Calculations on Fe₂PI (R3m, #160) (on the lattice of Mn2PI) with GGA-PBE (remark: doubtful) yield an average nearest-neighbor distance ⟨dNN⟩ of 2.377 Å and a Fe-site bond length averaged over the 3 nearest neighbours of 2.321 Å.
With GGA-PBE, we obtain for InSc₂N₃ (Immm, #71) (on the lattice of YSc2N3) an average nearest-neighbor distance ⟨dNN⟩ of 2.281 Å and an In-site bond length averaged over the 6 nearest neighbours of 2.374 Å.